Simulation summary

[r2SCAN] Chevrel-phase Mo₆BaS₈, -1% isotropic strain within the (0001) plane: density of states within about 0.4 eV of the Fermi energy = 0.463 states/eV per atom, strain energy E_s = 1.477 meV atom⁻¹, ⟨σ_∥⟩ (tension positive) = -1.254 GPa
[r2SCAN] V2W5N7 (Amm2), +1.5% shear strain between [010] and [001]: density of states within about 0.4 eV of the Fermi energy = 0.490 states/eV per atom
[r2SCAN] NbSiC₂ (#156), +1.5% [11̄00] uniaxial strain: density of states within about 0.4 eV of the Fermi energy = 0.368 states/eV per atom
[PBE] PtPdGeSi (#6): density of states within about 0.4 eV of the Fermi energy = 0.269 states/eV per atom
[PBE] MnP-type platinum silicide: density of states within about 0.4 eV of the Fermi energy = 0.257 states/eV per atom
[PBEsol] Si₅GeP₈ (#6): density of states within about 0.4 eV of the Fermi energy = 0.142 states/eV per atom
[PBE] Ni₂Co₃Si₁₀ (#166): density of states within about 0.4 eV of the Fermi energy = 0.247 states/eV per atom
[PBEsol] Co4NiSi10 (Immm), at 2 GPa: density of states within about 0.4 eV of the Fermi energy = 0.287 states/eV per atom
[PBE] Ti₈C₅ (#166), pressure: 16 GPa: density of states within about 0.4 eV of the Fermi energy = 0.476 states/eV per atom
[SCAN] TiTaNbN3 (C2/m): density of states within about 0.4 eV of the Fermi energy = 0.421 states/eV per atom
[PBEsol] manganese tetraboride (#58), ferromagnetically ordered: density of states within about 0.4 eV of the Fermi energy = 0.224 states/eV per atom, electron spin polarization in an energy window around E_F = 0.68 %, maximum site-projected spin moment = 0.542 μB
[PBE] BiInTe (#156), lattice fixed to that of InBiSe: density of states within about 0.4 eV of the Fermi energy = 0.495 states/eV per atom
[PBEsol] TiNi (#139): density of states within about 0.4 eV of the Fermi energy = 1.194 states/eV per atom, electron spin polarization in an energy window around E_F = -0.43 %, maximum site-projected spin moment = 0.079 μB, energy relative to the P21/m phase = 36.53 meV atom⁻¹
[PBE] VCrSe2 (C2/m), +2.4% uniaxial strain along [010]: density of states within about 0.4 eV of the Fermi energy = 0.608 states/eV per atom, maximum site-projected spin moment = 3.422 μB, strain energy E_s = 2.580 meV atom⁻¹, longitudinal stress in uniaxial tension (+) or compression (−) = 2.129 GPa
[LDA] Cu₇Ag₂NiPd₂ (#25): density of states within about 0.4 eV of the Fermi energy = 0.431 states/eV per atom
[r2SCAN] Sn₄TaS₁₀ (#164), -1.6% [11̄00] uniaxial strain: density of states within about 0.4 eV of the Fermi energy = 0.155 states/eV per atom
[BLYP] VNbO2Se2 (Cmmm): density of states within about 0.4 eV of the Fermi energy = 0.598 states/eV per atom, maximum site-projected spin moment = 1.052 μB
[r2SCAN] sigma-phase AlTa₂, pressure: 7.5 GPa: density of states within about 0.4 eV of the Fermi energy = 0.553 states/eV per atom
[PW91] Al₈Cu₃Ir (#21), +3% isotropic strain within the (001) plane: density of states within about 0.4 eV of the Fermi energy = 0.417 states/eV per atom
[optB88-vdW] ReMo₃S₅Se₃ (#156): density of states within about 0.4 eV of the Fermi energy = 0.287 states/eV per atom
[PBE+D3] rock-salt indium nitride, starting from the Cmcm structure: density of states within about 0.4 eV of the Fermi energy = 0.042 states/eV per atom
[LDA] LaB₁₂Pb (#123): density of states within about 0.4 eV of the Fermi energy = 0.095 states/eV per atom
[PBE] Pd₁₀YNa (#191), +1.6% strain along the [0001] axis, no transverse cell relaxation: density of states within about 0.4 eV of the Fermi energy = 0.828 states/eV per atom
[LDA] B2 MnPd (#221), +3% isotropic strain within the (110) plane: density of states within about 0.4 eV of the Fermi energy = 0.611 states/eV per atom, maximum site-projected spin moment = 3.827 μB, strain energy E_s = 16.50 meV atom⁻¹, ⟨σ_∥⟩ (tension positive) = 6.380 GPa; vs measured: unstrained MnPd (CuAuI type, P4/mmm): ordered moment = 4.4 μB (for Mn, 298 K, neutron diffraction)